DFT results

underdense amorphous InGaZnO4 of density 5.24 g/cm³, Zn atom (neighbours O at 1.88, 1.96 and 2.00 Å; nearest metal In at 3.02 Å; 2.09 Å from the defect) at an O vacancy (charge +1; the missing O was bonded to 1 In and 2 Zn; nearest metals Zn at 2.1 Å, Zn at 2.2 Å, In at 2.2 Å, Zn at 3.5 Å and In at 5.0 Å); HSE06 on r2SCAN geometries (remark: a learned potential made the glass; this form is never the stable one in HSE06); s contribution to the local spin moment in the PAW sphere 0.008 electrons; p component of the local spin magnetization in the PAW sphere 0.009 electrons; d component of the site-projected spin magnetisation (PAW sphere) 0.011 electrons